{"formula": "Cu₂MgGeSe₄", "sg": "I4̄2m, No. 121", "case": "-1.5% uniaxial strain parallel to [001]", "xc": "evGW0@r2SCAN", "computed band gap [eV]": 0.97}
{"formula": "ZrNb3C2P2", "sg": "P3m1", "case": "on the lattice of TiNb3C2P2", "xc": "BEEF-vdW", "density of states within about 0.2 eV of the Fermi level [states/eV per atom]": 0.242}
{"formula": "InBiSb₂S₆", "sg": "Cm, No. 8", "xc": "HSE06+D3(BJ)", "computed band gap [eV]": 1.37}
{"formula": "CuSc2ZrO", "sg": "P4/mmm", "xc": "DFT-r2SCAN", "lowest optical phonon at the zone centre (negative if imaginary) [cm⁻¹]": 102.5}
{"formula": "Sn₂VI₆", "sg": "C2/m, No. 12", "xc": "rVV10", "remark": "without LO-TO splitting", "highest zone-center phonon frequency [cm-1]": 181}
{"formula": "PtCa₂H₄", "sg": "I4/mmm, No. 139", "xc": "PET-OMat-S (machine-learned potential)", "lowest optical phonon at the zone centre (negative if imaginary) [cm⁻¹]": 117.8}
{"formula": "ZrTiAs", "sg": "I4/mmm", "case": "at 15 GPa", "xc": "rMS-RPBEl", "density of states within about 0.2 eV of the Fermi level [states/eV per atom]": 0.476}
{"formula": "GaIn₂NAs₂", "sg": "P3m1, No. 156", "xc": "DFT (LDA)", "volume [Å³/atom]": 21.3}
{"formula": "La2MnCoSi6", "sg": "Amm2", "case": "-2.25% biaxial strain in the (001) plane", "xc": "MACE-MPA-0 (machine-learned potential)", "energy relative to the unstrained cell [meV/atom]": 10.30, "mean in-plane stress, positive in tension [GPa]": -4.408}
{"formula": "zinc sulphide", "sg": "P3m1, No. 156", "case": "[0001]–[11̄00] shear strain: +5.4%", "measured": "unstrained ZnS (phase not stated): static permittivity = 8 (polycrystal, Irtran 2, at 8.5-12 GHz)", "xc": "DFT-r2SCAN", "static dielectric constant": 8.5}
{"formula": "CaHOF", "sg": "R3m, No. 160", "case": "+1.6% (0001) biaxial strain", "xc": "r2SCAN+D4", "remark": "without LO-TO splitting", "highest zone-center phonon frequency [cm-1]": 3653}
{"formula": "MoCu2Al", "sg": "Cmmm", "xc": "r2SCAN+rVV10", "volume [Å³/atom]": 13.0}